First-principles data

When the electron-attachment-induced cleavage of vapor-phase AsOCl into neutral AsCl and the atomic oxygen anion is calculated with ωB97M-V//ωB97X-D3(BJ) (remark: not checked against measurements), the 0 K thermochemical threshold energy is 3.65 eV.

When tricarbonyl(2,3-dimethylbutadiene)ruthenium adsorbed on Si0.5Ge0.5(100)-(2×1), with one H on each dimer atom (coverage 0.82 × 10¹⁴ cm⁻², molecular state) is calculated with ωB97M-V//r2SCAN+rVV10 (remark: not checked against measurements; one random arrangement of the alloy), the adsorption energy (negative if bound) is -0.70 eV.

When an O interstitial complexed with a H interstitial in 4H-SiC (4H polytype, charge 0, spin 1/2, about C1 symmetry, nucleus: Si with 3 C at 1.83 to 1.89 Å and 1 O at 1.87 Å, with the most spin) is calculated with r2SCAN on HSE06 geometries (remark: this charge is never the stable one), the net unpaired spin inside the atomic Voronoi polyhedron is 0.212 electrons.

We ran r2SCAN on fluorine in the core of the Σ = 19 (116)[1-10] symmetric tilt CSL boundary in bcc molybdenum (interstitially segregated, 3.27 solute atoms per square nanometre) (remark: the solute changed the boundary's structure) and found that its shortest fluorine-molybdenum distance is 2.15 Å, its QTAIM (Bader) atomic charge of the F solute is -0.81 e and its increase in normal expansion over the pure, solute-free grain boundary is 0.28 Å.

We ran r2SCAN-D4//ωB97X-D3(BJ) on the gas-phase dissociative electron attachment e⁻ + Rh(MeCp)(CO)2 → Rh(CO)2⁻ + MeCp (remark: not checked against measurements) and found that its 0 K thermochemical threshold energy is 1.45 eV.

When an In atom (with a share of the trapped electrons; neighbours O at 2.13, 2.18, 2.24 and 2.26 Å; nearest metal In at 2.81 Å; 3.74 Å from the defect) at interstitial H (charge -1; as a hydroxyl; nearest metals Zn at 2.3 Å, In at 2.5 Å, In at 2.6 Å, In at 3.0 Å and Ga at 3.5 Å) in amorphous InGaZnO4 of low density (5.53 g/cm³) is calculated with r2SCAN (remark: not checked against measurements; a learned potential made the glass; metals trap two of the electrons, and in HSE06 such forms are almost never as stable as charge +1; includes a lasting rearrangement of the glass; without the cell's charged background, about 0.2 eV higher per unit of positive charge; with the core hole its sign may differ), the initial-state In 1s core-level shift (CLS) from the mean In binding energy in the defect-free film is 0.16 eV and the initial-state ΔBE(In 1s) vs. the same atom without the defect is 0.23 eV.

We ran rev-vdW-DF2 on the reaction Ru(tmm)(CO)3(g) + 6 Al(C2H5)3(g) → RuAl6(s) + CH3C(CH2)CH3(g) + 10 C2H4(g) + 8 C2H6(g) + 3 CO(g) (tmm: trimethylenemethane) (remark: this method missed its lab check, putting depositions too far uphill) and found that its reaction energy without zero-point or thermal corrections is 1.87 eV, its Gibbs reaction energy at 200 °C, all gases at 1 bar each is -7.87 eV, its Gibbs reaction energy at 300 °C, all gases at 1 bar each is -9.76 eV and its Gibbs reaction energy at 400 °C, all gases at 1 bar each is -11.60 eV.

When Al-site Ta in cubic AlAs (neutral charge state, spin moment 2 μB, defect density 1×10²⁰ cm⁻³) is calculated with r2SCAN + T-matrix and Boltzmann transport (remark: this method missed its lab check; leaves out scattering by the defect's spin or reorientation), the κ_lat at 300 K with the defects modeled as pure mass disorder is 32.9 W/(m K) and the lattice thermal conductivity κL at 300 K including only the force-constant perturbation of the defect is 59.2 W/(m K).

We ran r2SCAN on Al dissolved in MoC [P-6m2, hexagonal] (element-rich limits at μi = μi(pure element) or where a vacancy formation energy reaches zero, other compounds neglected) (remark: not checked against measurements) and found that its equilibrium interstitial diffusion activation energy Q in the Mo-rich limit, measured from its lowest-energy site is 4.76 eV and its equilibrium interstitial diffusion activation energy Q in the C-rich limit, measured from its lowest-energy site is 5.19 eV.

We ran HSE06 on r2SCAN geometries on an O atom (bonded to 2 In and 2 Ga at 1.94 to 2.25 Å) in amorphous In-Ga-Zn oxide (In:Ga:Zn = 4:2:3) (defect-free, quenched sample 2) (remark: such values missed their lab check; a learned potential made the glass) and found that its C_Q(¹⁷O) is 3.75 MHz.

We ran r2SCAN on an O atom (bonded to 3 In and 1 Zn at 2.02 to 2.20 Å) in amorphous multicomponent oxide with In, Ga and Zn cations in a mole ratio of 5:1:3 (quenched structure 3, no defects) (remark: such values missed their lab check; a learned potential made the glass) and found that its C_Q(¹⁷O) is 2.82 MHz and its electric field gradient asymmetry parameter is 0.26.

We ran RPBE//rev-vdW-DF2 on W(110): cyclo[CH(O)CH2CH2CHCHCH]* → cyclo[CCHCH(O)CH2CH2CH]* + H* and found that its activation barrier relative to the adsorbed reactant is 0.45 eV.